First-principles data

Formula; Symmetry; Case; Method; Remark; Mean electron effective mass [electron masses]
ordered YCl1.5Br1.5; Pm, monoclinic; -; PBE; doubtful; 1.64
Zn2ScAl3O8; R-3m, rhombohedral; -; PBE; -; 0.35
ordered Mg0.6Zn0.4O; I4/mmm, tetragonal; -; PBEsol; -; 0.27
ordered BiAl0.5Ga0.5O3; R3, rhombohedral; -; LDA; -; 0.49
MoCr2Si6; C222, orthorhombic; (001) plane strained biaxially by +0.5%; PBE; doubtful: the gap is so narrow that the bands may be inverted; 0.68
ordered Sn0.2Si0.8C; I-4m2, tetragonal; (100) plane strained biaxially by -0.75%; LDA; -; 0.29
Ba2NF; P-3m1, trigonal; (0001) plane strained biaxially by +4.5%; PW91; -; 0.31
WSe3; P-421m; -; PBE; -; 3.50
Ta3VO10; Pm, monoclinic; -; PBEsol; doubtful; 2.43
W2CrTeO12; Imm2; -; PBEsol; doubtful; 0.93
CdPbTe2; P3m1; -; PBEsol; -; 0.30
GeSn2N4; P2_1/m, monoclinic; -; r2SCAN+D3(BJ); -; 0.15